LiF(100), ligand transfer F* + SiHCl(CH3)2 → H* + SiFCl(CH3)2, which hands H to a top Li atom (originally bonded to 5 F), 1.18 nm² cell by HSE06-D3(BJ)//r2SCAN+rVV10 (remark: not checked against measurements) => adsorption energy before reaction (negative if bound) -0.56 eV, reaction energy (from the separated reactants to the separated products, in the surface's lowest form found) 1.16 eV
clean Ge(111)-2×2 adatom surface, reaction H2S(g) → SH* + H* (dissociative adsorption; SH goes to the Ge adatom and H to the Ge rest atom) at an adatom and the nearest rest atom (bare Ge and bare Ge), surface supercell of 1.66 nm² by HSE06-D3(BJ)//r2SCAN+rVV10 (remark: not checked against measurements) => adsorption energy before reaction (negative if bound) -0.38 eV, reaction energy (from the separated reactants to the product) -1.24 eV
hydroxylated α-cristobalite SiO2(101) (single silanols, 4.9 OH/nm²), reaction O-H* + B(OMe)3 → O-B(OMe)2* + MeOH (first ligand exchange), simulation cell of area 1.63 nm² by RPBE//r2SCAN+rVV10 (remark: not checked against measurements) => adsorption energy before reaction (negative if bound) 0.10 eV, reaction energy (from the separated reactants to the separated products) 0.06 eV, reaction energy (from the separated reactants to the adsorbed products, before desorption) 0.41 eV, desorption energy of the gaseous product -0.35 eV
Y2O3 (bixbyite), (111) surface, no adsorbates, ligand transfer O* + COF2 → O-COF* + F*, which hands F to a top Y atom (originally bonded to 5 O), cell area 1.94 nm² by rev-vdW-DF2//r2SCAN+rVV10 (remark: not checked against measurements) => adsorption energy before reaction (negative if bound) -1.97 eV, reaction energy (from the separated reactants to the product) -2.61 eV